| Formula | System | Method | Ni–O(ligand) Wiberg bond index | WBI_min(Ni–OH2) | max Wiberg BO for Ni–aqua bonds |
|---|---|---|---|---|---|
| aqueous [Ni(SO3)(H2O)5] | octahedral, triplet, ligand bound by 1 O; ligand, in any protonation state: sulfite | ωB97M-V/SMD//B3LYP-D4 with no outer waters | 0.23 | 0.14 | 0.17 |